First-principles data

| crystal | symmetry | case | functional | calculated band gap [eV] |
|---|---|---|---|---|
| Ga2AlP2As | P3m1 | (11-20) surface, 5.9 Å film | HSE06@PBE | 1.0 |